Calculated properties

Fe3Ni5 in P4/mmm, at 3 GPa by EAM (force field) → atomic volume 10.3 Å³ per atom
TaPt2S3Se3 in Cm by rev-vdW-DF2 → atomic volume 20.3 Å³ per atom
ilmenite lithium niobate by GLLB-SC → orientationally averaged effective hole mass (harmonic average) 2.240 m_e
CoAl2Sn2 in C2/m by MACE-MPA-0 (machine-learned potential) → atomic volume 19.1 Å³ per atom
rock-salt indium nitride, under 1 GPa by DFT (PBEsol) → G_VRH 106.2 GPa, aggregate Young's modulus Y (VRH) 267.1 GPa, C11 295.7 GPa, C12 127.3 GPa, C44 124.1 GPa, Poisson's ratio (Voigt–Reuss–Hill average) 0.257
VZr3S7Se in P3m1 by rVV10 → net spin moment 0.09 Bohr magnetons per atom
CdPb4SSe4 in I4/m by rSCAN (remark: doubtful: it includes the strain energy of another functional's geometry) → E_f -0.67 eV/atom
Ta4Se3S5 in Cm, Cm configuration, 58% heteroatomic pairs by rSCAN → N(E) within ~0.4 eV of E_F 0.441 states/eV per atom